Calculated properties

Calculations on LaZnFeTiO6 (space group Pc) with r²SCAN+U yield an electron m* at 3° relative to the a–b plane normal of 6.9 m_0, an electron mass 3° off the a-axis of 10 m_0 and an effective mass of electrons along the crystallographic b axis of 30 m_0.

With r²SCAN+rVV10, we obtain for BiBrSbSe (space group R-3m) a me* in the ab plane of 0.20 m_0 and an electron effective mass along c of 0.68 m_0.

Calculations on Li2PbSnCl6 (space group R3) with r²SCAN+rVV10 yield a me* in the ab plane of 1.5 m_0 and an electron effective mass along c of 0.97 m_0.

With r²SCAN+rVV10, we obtain for CsK2CdBr5 (space group I4/mcm) a me* in the ab plane of 0.53 m_0 and an electron effective mass along c of 0.44 m_0.

Calculations on Ba2CaPbF8 (space group I4/mmm) with r2SCAN yield a me* in the ab plane of 1.1 m_0 and an electron effective mass along c of 0.83 m_0.

With r²SCAN+rVV10, we obtain for PdTeSe3 (space group P-1) an effective mass mn* for electrons 15° away from [101] of 0.24 m_0, an electron effective mass me* (6° off the b-axis) of 0.37 m_0 and an effective mass mn* for electrons 22° away from [10−1] of 0.57 m_0.

With r2SCAN, we obtain for Ca3InNa3P4 (space group P6_3mc) a me* in the ab plane of 0.40 m_0 and an electron effective mass along c of 0.49 m_0.

With r2SCAN, we obtain for FePa2S6 (space group P21/c) an electron mass 7° off the a-axis of 4.4 m_0, an effective mass of electrons along the crystallographic b axis of 5.1 m_0 and an electron m* at 7° relative to the a–b plane normal of 17 m_0.

Calculations on TlAg2CrF8 (space group P2/m) with r²SCAN+U yield an effective mass mn* for electrons 3° away from [101] of 0.52 m_0, an effective mass of electrons along the crystallographic b axis of 0.80 m_0 and a me* along [10−1] of 1.0 m_0.

With r²SCAN+U, we obtain for C2CrFrO6 (space group R-3) a me* in the ab plane of 2.6 m_0.

Calculations on C10H21Cl2N3OPt (space group P-1) with r²SCAN+rVV10 yield an effective mass mn* for electrons 14° away from [110] of 3.4 m_0 and an effective mass mn* for electrons 8° away from [1−10] of 13 m_0.

Calculations on CsO4Pu (space group P2_1/c) with r2SCAN yield an electron effective mass along c of 2.3 m_0 and an effective mass of electrons along the crystallographic b axis of 2.5 m_0.

With r2SCAN, we obtain for CuHfLiSe3 (space group P2_1/m) an effective mass of electrons along the crystallographic b axis of 0.29 m_0, an electron effective mass along the a axis of 0.46 m_0 and a me* (⊥ ab) of 8.6 m_0.

Calculations on F6InNa3 (space group R-3) with r2SCAN yield a me* in the ab plane of 0.65 m_0 and an electron effective mass along c of 0.60 m_0.

Calculations on Ag5Br6Li (space group P3m1) with r²SCAN+rVV10 yield a me* in the ab plane of 0.34 m_0 and an electron effective mass along c of 0.46 m_0.

With r2SCAN, we obtain for Cr3Na2NbSe8 (space group P2/m) an effective mass of electrons along the crystallographic b axis of 0.24 m_0 and an electron effective mass along the a axis of 8.3 m_0.